Calculated properties

Within DFT-r2SCAN, Cu₄HfSe₄ in I4̄2m is found to have an optical dielectric constant of 8.20, a vibrational part of the static dielectric constant of 1.05, a real part of the refractive index of 2.86, an optical birefringence of 0.010, a reflectivity below the band gap of 0.233 and an electronic dipole polarizability of 31.4 Å³ per formula unit.
Within r²SCAN+U and PBEsol+U, Sr6Co3FeO12 in C2 is found to have an optical dielectric constant of 5.50, a vibrational part of the static dielectric constant of 12.0, a real part of the refractive index of 2.35, an optical birefringence of 0.447, a reflectivity below the band gap of 0.162 and an electronic dipole polarizability of 41.1 Å³ per formula unit.
RbAg₂FeV₂O₈ in P3̄ was studied in r²SCAN+U and HSE06, where its optical dielectric constant equals 4.38, its vibrational part of the static dielectric constant equals 7.63, its real part of the refractive index equals 2.09, its optical birefringence equals 0.037, its reflectivity below the band gap equals 0.125 and its electronic dipole polarizability equals 24.3 Å³ per formula unit.
Gd₂V₂O₇ in P1̄ was studied in r²SCAN+U and HSE06 (remark: has imaginary modes), where its optical dielectric constant equals 4.28, its real part of the refractive index equals 2.07, its optical birefringence equals 0.098, its reflectivity below the band gap equals 0.121, its electronic dipole polarizability equals 17.8 Å³ per formula unit and its highest infrared-active longitudinal optical mode frequency equals 929 cm-1.
rutile ZnF₂ in P4₂/mnm was studied in DFT-r2SCAN, where its optical dielectric constant equals 2.42, its vibrational part of the static dielectric constant equals 5.11, its real part of the refractive index equals 1.55, its optical birefringence equals 0.032, its reflectivity below the band gap equals 0.047 and its electronic dipole polarizability equals 2.65 Å³ per formula unit. In experiments on it, the refractive index is 1.497 (rutile, single crystal).
Na₃Y(CO₃)₃ in Ama2 was studied in DFT-HSE06, where its optical dielectric constant equals 2.44, its real part of the refractive index equals 1.56, its optical birefringence equals 0.044, its reflectivity below the band gap equals 0.048 and its electronic dipole polarizability equals 14.6 Å³ per formula unit.
Within DFT-HSE06, WTe3O12 in P2 is found to have an optical dielectric constant of 3.86, a real part of the refractive index of 1.96, an optical birefringence of 0.191, a reflectivity below the band gap of 0.106 and an electronic dipole polarizability of 24.7 Å³ per formula unit.
SnS₂O₆F₂ in P2₁/c was studied in r²SCAN and r²SCAN+rVV10, where its optical dielectric constant equals 2.76, its vibrational part of the static dielectric constant equals 8.58, its real part of the refractive index equals 1.66, its optical birefringence equals 0.067, its reflectivity below the band gap equals 0.062 and its electronic dipole polarizability equals 13.7 Å³ per formula unit.
Within DFT-HSE06, K2Ag2GeS4 in Fddd is found to have an optical dielectric constant of 4.52, a real part of the refractive index of 2.13, an optical birefringence of 0.139, a reflectivity below the band gap of 0.130 and an electronic dipole polarizability of 29.0 Å³ per formula unit.
CaBeB₂O₅ in P2₁/c was studied in DFT-r2SCAN, where its optical dielectric constant equals 2.92, its vibrational part of the static dielectric constant equals 6.50, its real part of the refractive index equals 1.71, its optical birefringence equals 0.029, its reflectivity below the band gap equals 0.068 and its electronic dipole polarizability equals 7.61 Å³ per formula unit.
SrBiO(BO3) in P21/c was studied in DFT-r2SCAN, where its optical dielectric constant equals 3.81, its vibrational part of the static dielectric constant equals 11.7, its real part of the refractive index equals 1.95, its optical birefringence equals 0.122, its reflectivity below the band gap equals 0.104 and its electronic dipole polarizability equals 11.6 Å³ per formula unit.
Within DFT-HSE06, Y₃TaO₇ in P1̄ is found to have an optical dielectric constant of 3.98, a real part of the refractive index of 1.99, an optical birefringence of 0.057, a reflectivity below the band gap of 0.110 and an electronic dipole polarizability of 17.4 Å³ per formula unit.
Within DFT-HSE06, PtSnO₄ in P2/m is found to have an optical dielectric constant of 5.49, a real part of the refractive index of 2.34, an optical birefringence of 0.398, a reflectivity below the band gap of 0.161 and an electronic dipole polarizability of 9.87 Å³ per formula unit.
Bi2S3 in R-3m was studied in DFT-HSE06, where its optical dielectric constant equals 11.2, its real part of the refractive index equals 3.35, its optical birefringence equals 0.855, its reflectivity below the band gap equals 0.292 and its electronic dipole polarizability equals 24.1 Å³ per formula unit. In the lab, Bi2S3 (orthorhombic, Pnma) shows an electronic permittivity of 10.9.
Within DFT-HSE06, Na₂CrH₂F₈ in C2/m is found to have an optical dielectric constant of 2.12, a real part of the refractive index of 1.46, an optical birefringence of 0.018, a reflectivity below the band gap of 0.035 and an electronic dipole polarizability of 9.14 Å³ per formula unit.
Within DFT-HSE06, K₂MoO₃(SeO₃) in P2₁/c is found to have an optical dielectric constant of 2.85, a real part of the refractive index of 1.69, an optical birefringence of 0.075, a reflectivity below the band gap of 0.066 and an electronic dipole polarizability of 14.9 Å³ per formula unit.
Within r²SCAN+U and PBEsol+U, AlW₃O₈ in P1̄ is found to have an optical dielectric constant of 5.78, a vibrational part of the static dielectric constant of 11.4, a real part of the refractive index of 2.40, an optical birefringence of 0.139, a reflectivity below the band gap of 0.170 and an electronic dipole polarizability of 18.8 Å³ per formula unit.
Within PBEsol+U, Sr₂CuO₂F₂ in I4/mmm is found to have an optical dielectric constant of 5.91, a vibrational part of the static dielectric constant of 6.29, a real part of the refractive index of 2.43, an optical birefringence of 1.000, a reflectivity below the band gap of 0.174 and an electronic dipole polarizability of 14.7 Å³ per formula unit.
BaLa₂Cr₂TiO₉ in Cmmm was studied in DFT-HSE06, where its optical dielectric constant equals 5.20, its real part of the refractive index equals 2.28, its optical birefringence equals 0.026, its reflectivity below the band gap equals 0.152 and its electronic dipole polarizability equals 25.1 Å³ per formula unit.
LaCuS₂ in P2₁/c was studied in DFT-HSE06, where its optical dielectric constant equals 7.24, its real part of the refractive index equals 2.69, its optical birefringence equals 0.089, its reflectivity below the band gap equals 0.210 and its electronic dipole polarizability equals 13.4 Å³ per formula unit.
Within DFT-HSE06, Mg₇SiN₆ in Ibam is found to have an optical dielectric constant of 4.70, a real part of the refractive index of 2.17, an optical birefringence of 0.025, a reflectivity below the band gap of 0.136 and an electronic dipole polarizability of 20.9 Å³ per formula unit.
Within DFT-HSE06, Ca6Se5S in C2/m is found to have an optical dielectric constant of 4.91, a real part of the refractive index of 2.22, an optical birefringence of 0.001, a reflectivity below the band gap of 0.143 and an electronic dipole polarizability of 41.0 Å³ per formula unit.
La2WO6 in P212121 was studied in DFT-HSE06, where its optical dielectric constant equals 4.11, its real part of the refractive index equals 2.03, its optical birefringence equals 0.029, its reflectivity below the band gap equals 0.115 and its electronic dipole polarizability equals 16.3 Å³ per formula unit.
Ba₂TiSnO₆ in Fm3̄m was studied in DFT-r2SCAN, where its optical dielectric constant equals 4.87, its vibrational part of the static dielectric constant equals 25.0, its real part of the refractive index equals 2.21, its optical birefringence equals 0.000, its reflectivity below the band gap equals 0.142 and its electronic dipole polarizability equals 18.0 Å³ per formula unit.
Gd₂Ge₂O₇ in P1 was studied in DFT-HSE06, where its optical dielectric constant equals 3.53, its real part of the refractive index equals 1.88, its optical birefringence equals 0.016, its reflectivity below the band gap equals 0.093 and its electronic dipole polarizability equals 15.6 Å³ per formula unit. Measurements on Gd2Ge2O7 (phase not stated) find a refractive index of 1.922.
orthorhombic SrGe₂ was studied in DFT-r2SCAN, where its optical dielectric constant equals 13.2, its vibrational part of the static dielectric constant equals 7.38, its real part of the refractive index equals 3.64, its optical birefringence equals 0.106, its reflectivity below the band gap equals 0.323 and its electronic dipole polarizability equals 15.6 Å³ per formula unit.
RbNd2CuS4 in Cmcm was studied in DFT-HSE06, where its optical dielectric constant equals 5.44, its real part of the refractive index equals 2.33, its optical birefringence equals 0.191, its reflectivity below the band gap equals 0.160 and its electronic dipole polarizability equals 28.9 Å³ per formula unit.
Li₅NbO₅ in C2/m was studied in DFT-r2SCAN, where its optical dielectric constant equals 3.60, its real part of the refractive index equals 1.90, its optical birefringence equals 0.101, its reflectivity below the band gap equals 0.096, its electronic dipole polarizability equals 11.8 Å³ per formula unit and its highest infrared-active longitudinal optical mode frequency equals 822 cm-1.
Within DFT-HSE06, SrPtIrO₆ in P312 is found to have an optical dielectric constant of 7.00, a real part of the refractive index of 2.65, an optical birefringence of 0.993, a reflectivity below the band gap of 0.204 and an electronic dipole polarizability of 20.2 Å³ per formula unit.
Within r²SCAN and r²SCAN+rVV10, PdSeO3 in P21/m is found to have an optical dielectric constant of 4.82, a vibrational part of the static dielectric constant of 1.81, a real part of the refractive index of 2.19, an optical birefringence of 0.402, a reflectivity below the band gap of 0.140 and an electronic dipole polarizability of 10.0 Å³ per formula unit.
YO(NO3) in Pcca was studied in DFT-HSE06, where its optical dielectric constant equals 3.17, its real part of the refractive index equals 1.78, its optical birefringence equals 0.058, its reflectivity below the band gap equals 0.079 and its electronic dipole polarizability equals 6.83 Å³ per formula unit.
Ga₃AsTeSe₂ in Cm was studied in r²SCAN and r²SCAN+rVV10, where its optical dielectric constant equals 8.96, its vibrational part of the static dielectric constant equals 3.21, its real part of the refractive index equals 2.99, its optical birefringence equals 0.105, its reflectivity below the band gap equals 0.249 and its electronic dipole polarizability equals 30.9 Å³ per formula unit.